crystal & theory & remark & rate per path of hopping in the easiest direction (25 °C) [s⁻¹] & rate per path of hopping in the easiest direction (100 °C) [s⁻¹] & rate per path of hopping in the easiest direction (250 °C) [s⁻¹] & rate per path of hopping in the easiest direction (400 °C) [s⁻¹] \\
\hline
single adatom of Ru on Cu(100) with one quarter of its top-layer sites taken by Mg & transition-state theory on r2SCAN+rVV10 & not checked against measurements; the adatom is metastable, as it's lower once it enters or rearranges the surface; the added element's arrangement is assumed & 0.025 & 19 & 35000 & 2.2e+06 \\
individual Ru ad-atom on Ru(0001) whose topmost layer has one in four atoms replaced by Cu & transition-state theory on RPBE with r2SCAN+rVV10's prefactor & not checked against measurements; the added element's arrangement is assumed & 1.8e-09 & 3.7e-05 & 3.1 & 1600 \\